DFT results

When cubic lanthanum sesquioxide is calculated with r²SCAN, the average on-site force constant of La is 198 N/m and the average on-site force constant of O is 111 N/m. We ran r²SCAN on AlCa₃N₃ in P2₁/c, monoclinic and found that its average on-site force constant of Ca is 130 N/m, its average on-site force constant of Al is 334 N/m and its average on-site force constant of N is 181 N/m.